Ni₂ZnCa₂ (space group Immm), +1.6% biaxial strain parallel to (100) by SevenNet-l3i5 (machine-learned potential) → strain energy 2.389 meV per atom, half-trace of the in-plane stress tensor (compression negative) 1.188 GPa
YZrSn4 (space group F-43m) by AM05 → formation energy per atom -0.04 eV atom⁻¹